According to RPBE on rescaled r2SCAN geometries, the Mn-F pair (Mn on Al's site and F off-centre on a vacant Al site) in cubic Al (Fm-3m, No. 225) (separated by 3.41 Å, their lattice sites by 3.99 Å, 2 host atoms adjacent to both, 3 Al around F, 108-site supercell) (remark: the same calculation in r2SCAN missed its lab check on indium's pairs in Cu and Ag; takes r2SCAN's k-mesh correction, which is too large for this functional; may include binding to the vacancy beside F; may not be converged with the k-mesh) has a pair binding energy (positive when binding is favorable) of 0.096 eV.
At the r2SCAN+rVV10 level, the reaction Zn* + 2 F* + CH3SH(g) → Zn vacancy + ZnF(SCH3)(g) + HF(g) at a top Zn atom (originally bonded to 4 F and 1 O) on fluorinated wurtzite ZnO(10-10), with 11.9 F per nm² (1.34 nm² cell) (remark: this method missed its lab check on which materials etch; the surface is metastable, as it has a lower form) shows an energy change of the overall reaction per etched atom of 2.48 eV.